DFT results

| Formula | Space group | Theory | Remark | Formation energy from the elements [eV per atom] | measured |
|---|---|---|---|---|---|
| TaMoRu4Rh2 | P4/mmm | DFT-LDA | - | -0.22 | - |
| TaNbAsP3 | Cm | HSE | - | -0.78 | - |
| CdTlF6 | R-3 | RPA@r2SCAN | - | -1.57 | - |
| AlIn3P2Sb2 | Cm | GGA-PBEsol | - | -0.15 | - |
| K2Cs2SSe | P4mm | HSE | - | -1.00 | - |
| Y5SbP4 | Immm | r²SCAN | - | -1.75 | - |
| Y3PdAl3Ge2 | P-62m | MACE-MPA-0 (machine-learned potential) | - | -0.83 | - |
| Mg2Sc2Cd3Zn | P-4m2 | SG4 | - | -0.27 | - |
| CaMgZn2Al | I-4m2 | r²SCAN | - | -0.24 | - |
| BaAg2SnS3Se | P1 | GGA-PBEsol | - | -0.77 | - |
| Cu2HgSiS4 | Pc | r2SCAN+rVV10 | - | -0.54 | - |
| W2Si | P-3m1 | DFT-LDA | - | 0.14 | - |
| Hf2GeN4 | P-3m1 | GGA-PBEsol | - | -0.81 | - |
| Sr4HfPbO8 | P2/m | HSE | - | -2.63 | - |
| Ra3Sr3S2O4 | P-1 | GGA-PBEsol | - | -2.29 | - |
| MgCu2S2 | R-3m | r²SCAN | - | -0.73 | - |
| Sc2SnS | R-3m | r²SCAN | - | -1.36 | - |
| Sr3TaVO8 | R3m | r2SCAN+D3(BJ)-ATM | - | -3.19 | - |
| W5Nb4 | C2/m | MACE-MPA-0 (machine-learned potential) | - | -0.06 | - |
| CsZnSb | R3m | GGA-PBEsol | - | -0.31 | - |
| SrAg2GaSn | Imm2 | PET-MAD-S 1.6 (machine-learned potential) | - | -0.37 | - |
| PbGe2SeTe2 | P3m1 | HSE | doubtful: it includes the strain energy of another functional's geometry | -0.21 | - |
| Sr2TlInCl2Br4 | Pm | r²SCAN | - | -1.98 | - |
| Pt2Te | P6_3/mmc | MACE-MPA-0 (machine-learned potential) | - | -0.17 | - |
| CuIr2 | P-3m1 | PET-OMat-S (machine-learned potential) | - | 0.06 | - |
| Sc2Ru3Pt | R-3m | LAK | doubtful: it includes the strain energy of another functional's geometry | -0.58 | - |
| SrRuCoAs2 | I-4m2 | MACE-MPA-0 (machine-learned potential) | - | -0.63 | - |
| Ti3Si | Pm-3n | r²SCAN | - | -0.46 | - |
| RhCu3 | P-6m2 | MACE-MPA-0 (machine-learned potential) | - | 0.05 | - |
| Hg2AsI2 | P-1 | HSE06+D3(BJ) | - | -0.42 | - |
| WTa | Fd-3m | HSE | doubtful: it includes the strain energy of another functional's geometry | -0.06 | - |
| MnP-type NiSi | Pnma | PET-OMat-S (machine-learned potential) | - | -0.48 | formation enthalpy -85.9 kJ/mol, or -0.445 eV/atom |